First-principles data

With harmonic transition-state theory on r²SCAN+rVV10//rev-vdW-DF2, we obtain for the surface reaction MoI₄* → MoI₃* + I* on silicon-terminated Mo₃Si(110) precovered with 3.7 N(CH₃)₂/nm² (slab cell with a surface area of 1.35 nm²) (remark: the same calculation in rev-vdW-DF2 missed its lab check on clean surfaces' barriers; the barrier may be too high, as the path starts above the reactants' lowest state; the layer rearranges into a higher form than its reference, and a lower one may exist; the search may have missed a lower arrangement of the layer; any barrier to entering the layer is left out; may be too fast, as any rise to the separated fragments isn't counted) a log₁₀ of the reaction probability per gas-surface collision at 300 °C, without blocking by the layer of -2.4.